formula & symmetry & system & method & root-mean-square displacement of atoms from their ideal lattice positions [angstrom] & max. principal strain vs. ideal crystal of equal volume, any cell, ±2 % points [%] \\
\hline
orthorhombic TiSi$_{2}$ (titanium disilicide) & Fddd & randomly placed Ga atoms on Si sites, Si-site fraction 18%, overall site fraction 11.9/100 & DFT-PBEsol & 0.05 & 0.2 \\